Computed values

Within PET-MAD-S 1.6 (machine-learned potential), Ta2Cu (P21/m) is found to have a lowest zone-center optical phonon frequency (negative if imaginary) of 77.54 cm-1.
Within PBEsol, ordered GeS0.6Se0.4 (R-3m) is found to have a lowest zone-center optical phonon frequency (negative if imaginary) of -88.83 cm-1.
Within PBEsol, ordered In2As0.5P0.5Bi (I-4) ((001) in-plane biaxial strain of -0.75%) is found to have a lowest zone-center optical phonon frequency (negative if imaginary) of 29.32 cm-1.
ordered Hg0.8Zn0.2S0.2Se0.8 (R3m) (using the Cd4ZnSSe4 cell parameters) was studied in PBEsol, where its lowest zone-center optical phonon frequency (negative if imaginary) equals 16.66 cm-1.
yttrium nickel telluride (Y2Ni2Te) (P-6m2) ((0001) in-plane biaxial strain of -1%) was studied in SevenNet-0 (machine-learned potential), where its lowest zone-center optical phonon frequency (negative if imaginary) equals 83.46 cm-1.
B3 AlSb (uniaxially strained by +2% along [110], zero transverse strain) was studied in PET-MAD-S 1.6 (machine-learned potential), where its lowest zone-center optical phonon frequency (negative if imaginary) equals 295.5 cm-1.
lanthanum copper silicide (La2CuSi) (Amm2) was studied in PBEsol, where its lowest zone-center optical phonon frequency (negative if imaginary) equals 75.33 cm-1.
Within PBEsol, silver tin gallium fluoride (AgSnGaF6) (P312) ((11-20) in-plane biaxial strain of -2%) is found to have a lowest zone-center optical phonon frequency (negative if imaginary) of -35.00 cm-1, an ε∞ (isotropic average) of 3.174 and an orientationally averaged refractive index in the long-wavelength limit of 1.782.